NiCu [P4/nmm] by DFT-r2SCAN => Ni 3d PDOS at E<sub>F</sub> (states/eV/Ni atom) 1.02, Cu 3d PDOS at E<sub>F</sub> (states/eV/Cu atom) 0.12
ZrAg<sub>3</sub>Cl<sub>8</sub> [C222] by r2SCAN+rVV10 => minimum zirconium–chlorine bond distance d<sub>min</sub> 2.47 Å, minimum silver–chlorine bond distance d<sub>min</sub> 2.52 Å